According to NEVPT2, Mg2SeS (space group #156) has a Co²⁺ ⁴A_2 → ⁴T_1(F) transition energy of 0.76 eV and a Co²⁺ ⁴A_2 → ⁴T_1(P) transition energy of 2.32 eV.